Computed values

Compound	Space group	Method	Result
ZrNbMn4	F-43m	GGA-PBEsol	E_form -0.14 eV per atom
Fe17ZnMg6O31N	P1	r²SCAN	V/N 10.4 A^3/atom